At the r2SCAN shifted to the HSE06 gap level, Ba2BiPuO6 (#12) shows a refractive index at long wavelengths of 2.33, an electronic permittivity of 5.43, a refractive index at 589 nm of 2.51, a birefringence at long wavelengths of 0.030, a birefringence at 589 nm of 0.042 and an onset of direct absorption at 1 per μm of 2.90 eV.

At the r2SCAN shifted to the HSE06 gap level, Dy2TmN3 (#164) shows a refractive index at long wavelengths of 3.03, an electronic permittivity of 9.21, a refractive index at 589 nm of 2.97, a birefringence at long wavelengths of 0.003, a birefringence at 589 nm of 0.009 and an onset of direct absorption at 1 per μm of 1.35 eV.

At the r2SCAN+U shifted to the HSE06 gap level, BaZnMnF7 (#14) shows a refractive index at long wavelengths of 1.56, an electronic permittivity of 2.43, a refractive index at 589 nm of 1.57, a birefringence at long wavelengths of 0.067, a birefringence at 589 nm of 0.072 and a Abbe number of 54.

According to r2SCAN shifted to the HSE06 gap, SrMg2N2 (P-3m1) has a refractive index at long wavelengths of 2.24, an electronic permittivity of 5.02, a refractive index at 589 nm of 2.37, a birefringence at long wavelengths of 0.075, a birefringence at 589 nm of 0.089 and a Abbe number of 11.

At the r2SCAN+U shifted to the HSE06 gap level, La2NiIrO6 (P21/c) shows a refractive index at long wavelengths of 2.52, an electronic permittivity of 6.33, a refractive index at 589 nm of 1.85, a birefringence at long wavelengths of 0.135, a birefringence at 589 nm of 0.192 and an onset of direct absorption at 1 per μm of 1.43 eV.

According to r2SCAN+rVV10 shifted to the HSE06 gap, CH6ClN2NaO2 (#31) has a refractive index at long wavelengths of 1.54, an electronic permittivity of 2.37, a refractive index at 589 nm of 1.55, a birefringence at long wavelengths of 0.082, a birefringence at 589 nm of 0.085 and a Abbe number of 54.

According to r2SCAN+rVV10 shifted to the HSE06 gap, KTmGeCl6 (#149) has a refractive index at long wavelengths of 1.81, an electronic permittivity of 3.29, a refractive index at 589 nm of 1.86, a birefringence at long wavelengths of 0.048, a birefringence at 589 nm of 0.056 and a Abbe number of 25.

According to r2SCAN shifted to the HSE06 gap, Na2ZnO2 (#14) has a refractive index at long wavelengths of 1.74, an electronic permittivity of 3.04, a refractive index at 589 nm of 1.80, a birefringence at long wavelengths of 0.039, a birefringence at 589 nm of 0.044 and a Abbe number of 15.

At the r2SCAN shifted to the HSE06 gap level, chopinite Mg3(PO4)2 shows a refractive index at long wavelengths of 1.59, an electronic permittivity of 2.53, a refractive index at 589 nm of 1.60, a birefringence at long wavelengths of 0.032, a birefringence at 589 nm of 0.033 and a Abbe number of 89. In the lab, it shows a refractive index of 1.544 (farringtonite, at 589 nm, middle principal value).

At the r2SCAN shifted to the HSE06 gap level, Zr3SnO4F6 (#225) shows a refractive index at long wavelengths of 2.01, an electronic permittivity of 4.06, a refractive index at 589 nm of 2.06, a Abbe number of 29, an onset of direct absorption at 1 per μm of 4.14 eV and a calculated onset above band gap of 0.83 eV.

At the r2SCAN shifted to the HSE06 gap level, Fr2Al2Sb2O7 (#164) shows a refractive index at long wavelengths of 1.78, an electronic permittivity of 3.17, a refractive index at 589 nm of 1.82, a birefringence at long wavelengths of 0.055, a birefringence at 589 nm of 0.065 and a Abbe number of 29.

At the r2SCAN+U shifted to the HSE06 gap level, CrTiF6 (#139) shows a refractive index at long wavelengths of 1.64, an electronic permittivity of 2.68, a refractive index at 589 nm of 1.72, a birefringence at long wavelengths of 0.051, a birefringence at 589 nm of 0.013 and an onset of direct absorption at 1 per μm of 2.73 eV.

According to r2SCAN shifted to the HSE06 gap, Na5US5 (#12) has a refractive index at long wavelengths of 2.06, an electronic permittivity of 4.26, a refractive index at 589 nm of 2.19, a birefringence at long wavelengths of 0.016, a birefringence at 589 nm of 0.033 and an onset of direct absorption at 1 per μm of 3.11 eV.

According to r2SCAN+rVV10 shifted to the HSE06 gap, CsSrTmBr6 (#149) has a refractive index at long wavelengths of 1.68, an electronic permittivity of 2.84, a refractive index at 589 nm of 1.71, a birefringence at long wavelengths of 0.007, a birefringence at 589 nm of 0.008 and a Abbe number of 34.

According to r2SCAN shifted to the HSE06 gap, Fr2KRuF6 (#225) has a refractive index at long wavelengths of 1.58, an electronic permittivity of 2.51, a refractive index at 589 nm of 1.60, an onset of direct absorption at 1 per μm of 7.07 eV, a calculated onset above band gap of 4.41 eV and an onset of direct absorption at 10 per μm of 7.25 eV.

According to r2SCAN shifted to the HSE06 gap, Ag2IrCl2F4 (P-1) has a refractive index at long wavelengths of 1.92, an electronic permittivity of 3.67, a refractive index at 589 nm of 1.94, a birefringence at long wavelengths of 0.057, a birefringence at 589 nm of 0.216 and an onset of direct absorption at 1 per μm of 1.81 eV.

According to r2SCAN shifted to the HSE06 gap, ferroelectric LiTaO3 (R3c) has a refractive index at long wavelengths of 2.08, an electronic permittivity of 4.32, a refractive index at 589 nm of 2.13, a birefringence at long wavelengths of 0.025, a birefringence at 589 nm of 0.026 and a Abbe number of 32. In the lab, it shows a refractive index of 2.18, an electronic permittivity of 4.73 (single crystal, at 500 nm, in the basal plane, square of index near 500 nm, not long-wavelength limit) and a size of the birefringence of 0.006 (single crystal, at 589 nm).

According to r2SCAN shifted to the HSE06 gap, Hf15SiO32 (#1) has a refractive index at long wavelengths of 2.05, an electronic permittivity of 4.20, a refractive index at 589 nm of 2.08, a birefringence at long wavelengths of 0.059, a birefringence at 589 nm of 0.064 and a Abbe number of 50.

At the r2SCAN+rVV10 shifted to the HSE06 gap level, ZnNpBr6 (#162) shows a refractive index at long wavelengths of 1.97, an electronic permittivity of 3.87, a refractive index at 589 nm of 2.03, a birefringence at long wavelengths of 0.090, a birefringence at 589 nm of 0.099 and a Abbe number of 19.

At the r2SCAN+rVV10 shifted to the HSE06 gap level, TaHSe2 (#160) shows a refractive index at long wavelengths of 3.15, an electronic permittivity of 9.95, a refractive index at 589 nm of 3.48, a birefringence at long wavelengths of 0.280, a birefringence at 589 nm of 0.395 and an onset of direct absorption at 1 per μm of 2.71 eV.

At the r2SCAN shifted to the HSE06 gap + SOC level, RbTl3I4 (Cmmm) shows a refractive index at long wavelengths of 2.24, an electronic permittivity of 5.03, a refractive index at 589 nm of 2.44, a birefringence at long wavelengths of 0.006, a birefringence at 589 nm of 0.009 and an onset of direct absorption at 1 per μm of 2.51 eV.

At the r2SCAN+rVV10 shifted to the HSE06 gap level, C6H4F2O (#19) shows a refractive index at long wavelengths of 1.71, an electronic permittivity of 2.93, a refractive index at 589 nm of 1.75, a birefringence at long wavelengths of 0.169, a birefringence at 589 nm of 0.188 and a Abbe number of 25.

At the r2SCAN+rVV10 shifted to the HSE06 gap level, RaAgBr3 (#12) shows a refractive index at long wavelengths of 1.88, an electronic permittivity of 3.53, a refractive index at 589 nm of 1.92, a birefringence at long wavelengths of 0.041, a birefringence at 589 nm of 0.047 and a Abbe number of 28.

At the r2SCAN shifted to the HSE06 gap level, Rb2LiBiF6 (#225) shows a refractive index at long wavelengths of 1.59, an electronic permittivity of 2.51, a refractive index at 589 nm of 1.60, a Abbe number of 48, an onset of direct absorption at 1 per μm of 6.74 eV and a calculated onset above band gap of 0.34 eV.

According to r2SCAN shifted to the HSE06 gap, LiGaH3 (#14) has a refractive index at long wavelengths of 1.92, an electronic permittivity of 3.68, a refractive index at 589 nm of 1.99, a birefringence at long wavelengths of 0.110, a birefringence at 589 nm of 0.129 and a Abbe number of 19.

At the r2SCAN+rVV10 shifted to the HSE06 gap level, AsO2 (#62) shows a refractive index at long wavelengths of 1.87, an electronic permittivity of 3.49, a refractive index at 589 nm of 1.90, a birefringence at long wavelengths of 0.018, a birefringence at 589 nm of 0.019 and a Abbe number of 39.

According to r2SCAN+rVV10 shifted to the HSE06 gap, Cs2MnAlS4 (#70) has a refractive index at long wavelengths of 2.08, an electronic permittivity of 4.34, a refractive index at 589 nm of 2.01, a birefringence at long wavelengths of 0.233, a birefringence at 589 nm of 0.682 and an onset of direct absorption at 1 per μm of 1.33 eV.

At the r2SCAN+U shifted to the HSE06 gap level, CuV2(P2O7)2 (P21/c) shows a refractive index at long wavelengths of 1.72, an electronic permittivity of 2.94, a refractive index at 589 nm of 1.81, a birefringence at long wavelengths of 0.045, a birefringence at 589 nm of 0.145 and an onset of direct absorption at 1 per μm of 2.58 eV.

According to r2SCAN+U shifted to the HSE06 gap, Cs2KNiF6 (#139) has a refractive index at long wavelengths of 1.56, an electronic permittivity of 2.43, a refractive index at 589 nm of 1.58, a birefringence at long wavelengths of 0.037, a birefringence at 589 nm of 0.038 and a Abbe number of 36.

According to r2SCAN shifted to the HSE06 gap, Ba2RhF8 (#12) has a refractive index at long wavelengths of 1.57, an electronic permittivity of 2.48, a refractive index at 589 nm of 1.60, a birefringence at long wavelengths of 0.081, a birefringence at 589 nm of 0.099 and an onset of direct absorption at 1 per μm of 2.37 eV.

According to r2SCAN shifted to the HSE06 gap + SOC, Cs3Ca2At2Cl5 (#139) has a refractive index at long wavelengths of 1.79, an electronic permittivity of 3.20, a refractive index at 589 nm of 1.83, a birefringence at long wavelengths of 0.028, a birefringence at 589 nm of 0.034 and a Abbe number of 24.

According to r2SCAN+rVV10 shifted to the HSE06 gap, C14H12MnN2O4S (#2) has a refractive index at long wavelengths of 1.79, an electronic permittivity of 3.19, a refractive index at 589 nm of 1.83, a birefringence at long wavelengths of 0.332, a birefringence at 589 nm of 0.375 and a Abbe number of 24.